Calculated properties

r²SCAN predicts that tin-119 Mössbauer spectra of MgNiSnO4 [Imma] has an isomer shift against CaSnO3 or SnO2 (Sn) of 0.26 mm/s, a quadrupole splitting (Sn) of 0.92 mm/s, a field gradient Vzz (Sn) of -10.4 ×10²¹ V/m² and a field gradient's asymmetry (Sn) of 0.59. r²SCAN predicts that tin-119 Mössbauer spectra of Ag8Au2Sn [C2/m] has an isomer shift against CaSnO3 or SnO2 (Sn) of 2.13 mm/s, a quadrupole splitting (Sn) of 0.28 mm/s, a field gradient Vzz (Sn) of -3.33 ×10²¹ V/m² and a field gradient's asymmetry (Sn) of 0.27. r²SCAN gives tin-119 Mössbauer spectra of La14YSn [P4/mmm] an isomer shift against CaSnO3 or SnO2 (Sn) of 1.80 mm/s, a quadrupole splitting (Sn) of 0.07 mm/s, a field gradient Vzz (Sn) of -0.90 ×10²¹ V/m² and a field gradient's asymmetry (Sn) of 0.00. r²SCAN gives the 119Sn Mössbauer spectrum of LaPd2SnP [P4/nmm] an isomer shift against CaSnO3 or SnO2 (Sn) of 1.83 mm/s, a quadrupole splitting (Sn) of 1.19 mm/s, a field gradient Vzz (Sn) of -14.3 ×10²¹ V/m² and a field gradient's asymmetry (Sn) of 0.00. r²SCAN+rVV10 predicts that the 119Sn Mössbauer spectrum of FrSnSb [P63mc] has an isomer shift against CaSnO3 or SnO2 (Sn) of 2.47 mm/s, a quadrupole splitting (Sn) of 1.04 mm/s, a field gradient Vzz (Sn) of -12.6 ×10²¹ V/m² and a field gradient's asymmetry (Sn) of 0.00. r²SCAN gives tin-119 Mössbauer spectra of Ca2Pd3Sn2 [C2/m] an isomer shift against CaSnO3 or SnO2 (Sn) of 1.88 mm/s, a quadrupole splitting (Sn) of 0.70 mm/s, a field gradient Vzz (Sn) of -7.88 ×10²¹ V/m² and a field gradient's asymmetry (Sn) of 0.70. r²SCAN gives tin-119 Mössbauer spectra of BaSnGe [P3m1] an isomer shift against CaSnO3 or SnO2 (Sn) of 2.15 mm/s, a quadrupole splitting (Sn) of 1.05 mm/s, a field gradient Vzz (Sn) of -12.7 ×10²¹ V/m² and a field gradient's asymmetry (Sn) of 0.00. r²SCAN+rVV10 predicts that tin-119 Mössbauer spectra of SrSnBr4 [C2/m] has an isomer shift against CaSnO3 or SnO2 (Sn) of 4.25 mm/s, a quadrupole splitting (Sn) of -0.22 mm/s, a field gradient Vzz (Sn) of 2.64 ×10²¹ V/m² and a field gradient's asymmetry (Sn) of 0.30. r²SCAN+rVV10 gives tin-119 Mössbauer spectra of K2TlSnBr6 [P2_1/c] an isomer shift against CaSnO3 or SnO2 (Sn) of 2.88 mm/s, a quadrupole splitting (Sn) of -0.12 mm/s, a field gradient Vzz (Sn) of 1.42 ×10²¹ V/m² and a field gradient's asymmetry (Sn) of 0.38. r²SCAN gives tin-119 Mössbauer spectra of BiHfSnO6 [P4_2nm] an isomer shift against CaSnO3 or SnO2 (Sn) of 0.10 mm/s, a quadrupole splitting (Sn) of -0.53 mm/s, a field gradient Vzz (Sn) of 6.21 ×10²¹ V/m² and a field gradient's asymmetry (Sn) of 0.49. r²SCAN+rVV10 predicts that tin-119 Mössbauer spectra of TiSnS2 [P3m1] has an isomer shift against CaSnO3 or SnO2 (Sn) of 3.11 mm/s, a quadrupole splitting (Sn) of -1.43 mm/s, a field gradient Vzz (Sn) of 17.3 ×10²¹ V/m² and a field gradient's asymmetry (Sn) of 0.00. r²SCAN predicts that the 119Sn Mössbauer spectrum of MnPt5Sn [P4/mmm] has an isomer shift against CaSnO3 or SnO2 (Sn) of 1.40 mm/s, a quadrupole splitting (Sn) of 0.59 mm/s, a field gradient Vzz (Sn) of -7.17 ×10²¹ V/m² and a field gradient's asymmetry (Sn) of 0.00. r²SCAN predicts that tin-119 Mössbauer spectra of Ag5In2Sn2 [P-1] has an isomer shift against CaSnO3 or SnO2 (Sn) of 2.46 mm/s, a quadrupole splitting (Sn) of 0.70 mm/s, a field gradient Vzz (Sn) of -8.44 ×10²¹ V/m² and a field gradient's asymmetry (Sn) of 0.12. r²SCAN gives tin-119 Mössbauer spectra of Ti5NbSn2 [I4/mmm] an isomer shift against CaSnO3 or SnO2 (Sn) of 1.48 mm/s, a quadrupole splitting (Sn) of -0.29 mm/s, a field gradient Vzz (Sn) of 3.08 ×10²¹ V/m² and a field gradient's asymmetry (Sn) of 0.90. r²SCAN predicts that tin-119 Mössbauer spectra of SnNbSe2 [P6_3/mmc] has an isomer shift against CaSnO3 or SnO2 (Sn) of 3.12 mm/s, a quadrupole splitting (Sn) of -1.07 mm/s, a field gradient Vzz (Sn) of 12.9 ×10²¹ V/m² and a field gradient's asymmetry (Sn) of 0.00. r²SCAN gives tin-119 Mössbauer spectra of Ag4Au2Sn [C2/m] an isomer shift against CaSnO3 or SnO2 (Sn) of 1.86 mm/s, a quadrupole splitting (Sn) of -0.83 mm/s, a field gradient Vzz (Sn) of 9.97 ×10²¹ V/m² and a field gradient's asymmetry (Sn) of 0.12.